Crystal; Space group; System; Theory; Remark; Result
tetragonal Al₂NbNi (100) surface; I4̄m2, No. 119; t_film = 3.8 Å; PBE; doubtful; density of states N(E) averaged over approximately EF ± 0.2 eV 0.641 states/eV per atom
rhombohedral Al₂GaIn₂Sb₅; R3m, No. 160; -; PET-MAD-S 1.6 (machine-learned potential); -; B0 47 GPa
carobbiite (FK); -; (001) surface, t_film = 5.3 Å; WC; -; electron affinity χ 0.76 eV
HgP4; P21/c; (010) surface, 10.4 Å film; r²SCAN; -; "mean distance to the closest neighbouring atom 2.260 angstrom; distance between the top and bottom atomic planes of the slab 9.536 angstrom; minimum distance between any two atoms 2.138 angstrom"
B20 GaPt (001) surface; -; t_film = 5.0 Å; PBE; -; "mean distance to the closest neighbouring atom 2.526 angstrom; distance between the top and bottom atomic planes of the slab 3.127 angstrom; minimum distance between any two atoms 2.504 angstrom"
Be2SiGeAs4; I-4; neutral As vacancy, 32-atom cell; PBE; doubtful; total spin magnetic moment of the cell 0.926 μ_B
rhombohedral C₂TaTi (101̄0) surface; R3̄m, No. 166; t_film = 4.5 Å; LDA; -; density of states N(E) averaged over approximately EF ± 0.2 eV 0.718 states/eV per atom
monoclinic NaSb (001) surface; P2₁/c, No. 14; t_film = 11.2 Å; PBE; -; ionization potential 3.50 eV
alpha-BLi₃N₂; -; Ge(B), 1/4 substitution; r²SCAN; -; "total spin magnetic moment of the cell 1 μ_B; highest spin moment of any atom 0.238 μ_B"
As₂S₃; -; V(S)⁰ (site 1 of 6) in a sheet, S-rich case, periodic cell with 20 atoms; PET-MAD-S 1.6 (machine-learned potential); -; ΔEf 0.71 eV
orthorhombic CoNi₂Si₆ (100) surface; Immm, No. 71; t_film = 3.8 Å; LDA; -; work function 4.83 eV
Au2AgSn; P-6m2; -; PBEsol+D3(BJ); -; density of states N(E) averaged over approximately EF ± 0.2 eV 0.477 states/eV per atom
rhombohedral CIn₂Te; R3m, No. 160; N(C), 1/7 substitution; PBE; -; substitution energy E_sub -0.94 eV
monoclinic GeSi₁₅; Cm, No. 8; V(Si)⁰ (site 7 of 15), calculated in a cell of 48 atoms; r²SCAN; -; "mean radial shift ⟨Δr⟩ of the defect's first neighbours (negative if inward) -0.517 angstrom; largest displacement of a host atom 1.855 angstrom"
AlAs; -; slab model of the (110) surface, ~14 Å thick, outermost As replaced by Sb; PBEsol; -; ionization potential 4.75 eV
orthorhombic GeSiZr (010) surface; Fdd2, No. 43; t_film = 9.1 Å; PBE; -; density of states N(E) averaged over approximately EF ± 0.2 eV 0.591 states/eV per atom
Cs2Rb; Fmmm; (010) surface, 15.1 Å film; PBE; -; work function 2.08 eV
monoclinic Bi₂InS₂SbTe₄; Pm, No. 6; isolated sheet, 1L; PBE+D3(BJ); -; cleavage energy 0.41 J m-2
orthorhombic HfNTi (100) surface; Pmn2₁, No. 31; t_film = 6.3 Å; PBE; -; surface energy per unit area 2.38 J m-2
cubic InLi₃; Fm3̄m, No. 225; -; PBE; -; volume 18.3 Å³/atom
monoclinic Cd₂MgO₄Zn; Pm, No. 6; Mg(Zn)⁰, calculated in a cell of 32 atoms; PBEsol; -; "mean radial shift ⟨Δr⟩ of the defect's first neighbours (negative if inward) -0.004 angstrom; largest displacement of a host atom 0.022 angstrom"
TiCoPtAl; Pmmm; -; PBE; -; "density of states N(E) averaged over approximately EF ± 0.4 eV 0.790 states/eV per atom; near-EF spin polarization 20.22 %; highest spin moment of any atom 0.907 μ_B; Hill-averaged shear modulus GH 50.65 GPa; Hill-averaged Young's modulus 137.8 GPa; ν (Hill average) 0.360"
monoclinic Hf₂Se₆Zr; C2/m, No. 12; isolated sheet, 2-layer; PBE0@PBE; -; computed minimum vertical band gap 2.023 eV
triclinic O₈ScTa₂Y; P1, No. 1; -; MACE-MPA-0 (machine-learned potential); -; volume 11.8 Å³/atom
trigonal CdMg₂O₄Zn; P3m1, No. 156; V(Mg)⁰ (site 2 of 2), 32-atom supercell, referenced to the pure elements; PBEsol; -; ΔEf 8.04 eV
orthorhombic HfO₄Zr (100) surface; Cmmm, No. 65; t_film = 6.8 Å; MACE-MPA-0 (machine-learned potential); -; surface energy per unit area 0.66 J m-2
HfSe₂; -; isolated sheet; MS2; -; electron affinity χ 5.03 eV
tetragonal CuIn₂O₄; I4₁/amd, No. 141; Liᵢ⁰, calculated in a cell of 28 atoms; vdW-DF-cx; -; "density of states N(E) averaged over approximately EF ± 0.4 eV 0.512 states/eV per atom; near-EF spin polarization -50.10 %; total spin magnetic moment of the cell 2.744 μ_B; highest spin moment of any atom 0.496 μ_B"
GaAlO3; Cm; N substituting for O (next to 3 Ga), 16.7% N; HSE06@PBE; -; "computed electronic gap between occupied and empty levels 1.774 eV; total spin magnetic moment of the cell 1 μ_B; highest spin moment of any atom 0.294 μ_B"
trigonal Co₂Si₆V; P3̄m1, No. 164; In(Si) (next to 1 Co, 3 Si and 3 V), 1/24 substitution; MACE-MPA-0 (machine-learned potential); -; substitution energy E_sub 0.70 eV
monoclinic InS₂Se₂Ta; Pm, No. 6; isolated sheet, 1L; PBE+D3(BJ); -; cleavage energy 0.37 J m-2
sederholmite (NiSe); -; (101̄0) surface, t_film = 6.3 Å; MACE-MPA-0 (machine-learned potential); -; surface energy per unit area 0.46 J m-2